DFT results

B82 Ni$_2$In was studied in DFT-PBE, where its ΔH$_f$ equals -0.02 eV per atom.

Within DFT-r2SCAN, PbMg(CO$_3$)$_2$ [No. 167] is found to have a ΔH$_f$ of -1.85 eV per atom.

Within DFT-PBE, AuUTe [P4/nmm] is found to have a magnetic moment per atom of 0.95 μ_B/atom.

Cs$_3$NiO$_2$(O$_2$)$_2$ [No. 2] was studied in r2SCAN+U (remark: the magnetic order is undecided), where its highest magnetic moment on any atom equals 0.79 Bohr magnetons, its saturation magnetization equals 0.10 T and its energy of the lowest non-ferromagnetic order relative to the ferromagnetic state equals 0.0 meV per magnetic atom.

Within DFT-PBE, NaGeTaO$_5$ [No. 15] is found to have a calculated E$_g$^dir of 3.39 eV.

silver niobium oxide [No. 146] was studied in DFT-r2SCAN, where its magnetic moment per atom equals 0.00 μ_B/atom.

Within DFT-r2SCAN, Cu$_3$Rh$_4$O$_8$ [No. 166] is found to have a ΔH$_f$ of -0.78 eV per atom.

Sr2CaWO6 [I4/m] was studied in DFT-r2SCAN, where its ΔH$_f$ equals -3.04 eV per atom.